1. CH3CH2CH2_ads → CH3CH2CH_ads + H_ads on aluminum-terminated Ni2Al3(10-11): RPBE//rev-vdW-DF2 (remark: not checked against measurements) reaction energy E_rxn, non-interacting separate adsorbates 0.02 eV
2. h-BN (P63/mmc), Be on B's site next to N on B's site, at the measured lattice, charge +1, atom: B with 3 N at 1.42 to 1.51 Å, 2.5 Å from the defect: PBEsol ΔSCF on r2SCAN geometries (remark: such values missed their lab check, which had only other elements) EB(B 1s) − EB(B 1s, perfect crystal) 1.78 eV
3. OCCH2CC(O)O adsorbed on the Ir (100) facet: rev-vdW-DF2 sum of net atomic Bader charges over the adsorbate -0.85 e, ΔWF on adsorption, 1.19 nm² per adsorbate 0.28 eV, largest harmonic frequency of the adsorbed species 2947 1/cm
4. twofold-coordinated O with a dangling bond (bonded to two Hf) near the a-HfO2/monolayer-MoS2 interface, 1.2 Å from interface 2 on the amorphous HfO2 side: r2SCAN+rVV10 (remark: one site in one model; shallow levels aren't counted) q_stable at EF = EV(monolayer MoS2) 0.00 e, energetically favored charge state for a Fermi energy at the bottom of the conduction band of single-layer MoS2 -1 e
5. NbN (Fm-3m), in hydrostatic tension: r2SCAN (remark: in r2SCAN the structure is unstable, or nearly so, even before it's strained) Nb-N bond length (most elongated bond) at an average linear strain of 0% 2.206 Å, Nb-N bond length (most elongated bond) at an average linear strain of 0.8% 2.223 Å, Nb-N bond length (most elongated bond) at an average linear strain of 2% 2.250 Å, Nb-N bond length (most elongated bond) at an average linear strain of 4% 2.294 Å, Nb-N bond length (most elongated bond) at an average linear strain of 6% 2.338 Å, Nb-N bond length (most elongated bond) at an average linear strain of 8% 2.382 Å
6. hydrolysis of the Si–O bond in the SiO2 cluster model Si(OH)2F-OSiH3 by H2O in aqueous solution, 4 additional explicit water molecules, pure water, associative mechanism: PBE0-D3(BJ)/SMD//B3LYP-D4 (remark: this method missed its lab check) Gibbs free energy of activation ΔG‡ at 25 °C for the greatest climb from the reactants or any previously reached minimum 56.4 kJ/mol, common logarithm of the transition-state theory (TST) rate per bond per second in pure water at 25 °C 2.9
7. wurtzite gallium(III) nitride (P6_3mc, #186), Be substituting for Ga neighboring a N vacancy defect, q = +2, point group Cs: RPBE at r2SCAN's lattice average distance between the defect Be atom and 3 neighboring N atoms 1.686 Å
8. a-Ga-Zn-O (cation ratio Ga:Zn = 2:1), Ga atom (bonded to 4 O; 3.34 Å from the defect) at an O vacancy with two H 3.4 and 5.8 Å away (charge +2; as one H on metal and a hydroxyl; the missing O was bonded to 2 Ga and 1 Zn; the metals nearest to the vacant site are Ga at 1.7 Å, Ga at 2.0 Å, Zn at 2.2 Å, Ga at 3.3 Å and Zn at 3.4 Å): r2SCAN (remark: not checked against measurements; a learned potential made the glass; includes a lasting rearrangement of the glass; without the cell's charged background, about 0.2 eV higher per unit of positive charge; with the core hole its sign may differ) Ga 1s BE shift (initial state only) vs. mean Ga BE of the defect-free film 0.45 eV, initial-state ΔBE(Ga 1s) vs. the same atom without the defect 0.68 eV
9. single ruthenium adatom on Ta(110) whose surface layer is a quarter Co: PBEsol (remark: the adatom is metastable, as it's lower once it enters or rearranges the surface; it's partly embedded in the top layer; the added element's arrangement is assumed) energy change when the adatom swaps with a surface atom -0.234 eV
10. a-In-Ga-O (cation ratio In:Ga = 3:1), O atom (bonded to 3 In and 1 Ga; 3.95 Å from the defect) at interstitial H (charge +1; as a hydroxyl; nearest metals In at 2.7 Å, In at 2.7 Å, In at 2.8 Å, In at 2.9 Å and In at 3.0 Å): HSE06 on r2SCAN geometries (remark: such values missed their lab check; a learned potential made the glass; includes a lasting rearrangement of the glass) nuclear quadrupole coupling constant C_Q of ¹⁷O -0.89 MHz
11. reaction SiHCl3* → SiHCl2* + Cl* on Si-terminated NiSi2(111) precovered with 1.7 PF3 per nm², simulation cell of 1.15 nm² in the surface plane: optB88-vdW//rev-vdW-DF2 (remark: not checked against measurements; an adsorbed state may be short-lived) reaction energy E_rxn, non-interacting separate adsorbates -1.09 eV
12. Al diffusion in bulk hcp Ru: RPBE (remark: the same calculation in r2SCAN missed its lab check) excess energy of Al on a substitutional site over the most favorable Al configuration there 0.00 eV, energy of the Al_Ru–v_Ru pair above the most favourable Al configuration there 2.46 eV
13. Nb4N3 (niobium nitride) (I4/mmm, #139), Au diffusion via vacancies, substituting for Nb, as a complex with a vacant Nb site: optB86b-vdW on r2SCAN geometries (remark: not checked against measurements; a lower resting form in this method isn't counted; activation energies built on it missed their lab check) in-plane migration barrier, (001) plane 3.78 eV, Em (3D), upper bound 4.67 eV, highest transition-state energy among the impurity hops, referenced to the ground-state impurity–vacancy complex 2.05 eV
14. CH2NH(a) → CH2(a) + NH(a), Ti5Si3(0001), Si/Ti termination: harmonic transition-state theory on r2SCAN+rVV10//rev-vdW-DF2 (remark: the same calculation in rev-vdW-DF2 missed its lab check on barriers; run without spin, with rev-vdW-DF2's change with spin added; the program warned about an electronic state) log10 k_fwd (s⁻¹) at 200 °C 5.3, log10 k_fwd (s⁻¹) at 300 °C 6.7, log10 k_fwd (s⁻¹) at 400 °C 7.7, log10 of the reverse rate coefficient in s⁻¹ per surface site at 300 °C, for unit coverages of the reacting species -11.1, log10 of the reactive sticking coefficient at 300 °C 0.0
15. sodium- and boron-codoped wurtzite ZnO, with 8.33% and 8.33% of cation sites occupied, respectively, fully relaxed, single Zn40Na4B4O48 SQS: r2SCAN (remark: not checked against measurements) static relative permittivity εr normal to c at constant strain 9.07, ε33^S (static) 10.60
16. monoclinic zirconium dioxide (P2_1/c, #14), Ge substituting for Zr neighboring N substituting for O, net charge +1, at the O lattice position having 3 Zr atoms 2.05 to 2.16 Å away: r2SCAN QTAIM charge of a single O atom 2.1 Å away from the defect centre -0.94 e, QTAIM charge of a single O atom 2.2 Å away from the defect centre -1.31 e, QTAIM charge of a single O atom 2.4 Å away from the defect centre -1.32 e, QTAIM charge of a single O atom 2.6 Å away from the defect centre -1.34 e, QTAIM charge of a single Zr atom 2.7 Å away from the defect centre 2.62 e, QTAIM charge of a single O atom 2.8 Å away from the defect centre -1.31 e
17. H interstitial in amorphous Sn-Zn-O (Sn:Zn = 1:2), 154-atom model no. 3: HISS (remark: a learned potential made the glass; not checked against measurements) E_CBM − ε(+1/-1) for the lowest-energy site at each q (hydride only at q = -1) -0.43 eV, CTL (+1/-1) depth from the CBM, most stable site at each charge 0.17 eV
18. monoclinic HfO2(010) between TiN(001) electrodes with 7.5 more O per nm², N atom (bonded to 6 Ti at 2.08 to 2.25 Å; 2.8 Å from the defect's centre; 4.4 Å into the electrode from the electrode's other outer plane) at an N vacancy (4.4 Å into the electrode from the electrode's outer plane) in a stack: LAK ΔSCF on r2SCAN geometries (remark: atoms' shifts narrowly missed their lab check; one small model of the interface) N 1s chemical shift relative to the same atom in the absence of the defect -0.06 eV
19. a regular As-As bond near the interface of Al2O3 on As-terminated In0.5Ga0.5As(001), 1.2 Å into the In0.5Ga0.5As from interface 1, the upper As-terminated (001) face of In0.5Ga0.5As against Al2O3, total charge 0, reaction: among the atoms of As-As + NH3, a step that breaks As-Al, O-Al and N-H and forms As-H: RPBE + transition-state theory with a kT/h prefactor (remark: one path at one site in one model; a more direct path may be much lower; the products have a lower arrangement; not checked against measurements) log10 of the backward rate constant in s⁻¹, including ZPE correction, at 125 °C 1.7, log10 of the backward rate constant in s⁻¹, including ZPE correction, at 400 °C 6.5
20. P adatom on Zr(0001): transition-state theory on RPBE with PBEsol's prefactor (remark: the same calculation in r2SCAN+rVV10 missed its lab check on barriers; the program warned about an electronic state; the slab's magnetism may be an artefact) adatom hop rate per path along the easy diffusion direction at 25 °C 1.9e+10 s⁻¹, adatom hop rate per path along the easy diffusion direction at 100 °C 6.1e+10 s⁻¹, adatom hop rate per path along the easy diffusion direction at 250 °C 2.3e+11 s⁻¹
21. baddeleyite-type hafnia, Lu substituting for Hf neighboring Si substituting for Hf, charge 0, spin 1/2, about C1 symmetry, nucleus: Hf with 7 O at 2.02 to 2.32 Å, 2.11 Å from the atom with the most spin: r2SCAN on HSE06 geometries (remark: a lower, rearranged state exists) N↑ − N↓ in the atom's Voronoi cell -0.002 electrons
22. hydroxyl-covered wurtzite-type ZnO(0001) bearing 5.6 bridge-bonded OH groups per square nanometer, surface Zn atom (bonded to 4 O; 1.3 Å below the adsorbate-free surface's top heavy atom; Zn-O 1.95 to 2.11 Å; one of 2 alike) beside the adsorbed product of the step O-H* + O-GaMe2* → (O)2GaMe* + CH4 (earlier: GaMe3 binds at O-H and loses Me as CH4), adsorbed at an areal density of 0.92/nm²: r2SCAN ΔSCF on r2SCAN+rVV10 geometries (remark: its lab check passed, but had no case like this; the slab has an unscreened polarization field; the slab's own field lowers the top's lines by roughly 0.2 eV against the substrate's; its calibration, in a metal, may not carry over; the product may have lower forms) binding energy Eb of the zinc 2p3/2 level with respect to the vacuum level of the surface without adsorbates (calibrated to one measured line) 1024.65 eV
23. layered hexagonal (held flat) Zn0.67Mg0.33O with Al on 8.33% of the cation sites and compensating vacancies on 4.17% of the cation sites, stress-free, one quasi-random Zn26Mg16Al4O48 cell: PBEsol (remark: the same calculation in HSE06 missed its lab check) calculated energy band gap (counting any defect levels) 1.56 eV
24. silicon-I, substitutional Zn neighboring the F interstitial, ground-state configuration in each charge state: DD-r2SCAN Ω_rel at q = 0 14.8 Å³, biaxial strain coefficient of the defect formation energy ((001) plane, tensile positive), lowest value over all orientations, charge state 0 -117 meV/%, largest (most positive or least negative) strain derivative of the formation energy among defect orientations, (001) biaxial tension, q = 0 -113 meV/%, strain sensitivity of the defect formation energy under [110] uniaxial tensile stress, signed minimum over orientations (q = 0) -109 meV/%, highest slope of formation energy vs. tensile strain among defect orientations, uniaxial stress along [110], charge 0 -1 meV/%